DFT results

* AgPtAu2 [P-6m2]: MACE-MPA-0 (machine-learned potential) frequency of the lowest Γ-point optical mode (negative values denote imaginary frequencies) 33.04 cm^-1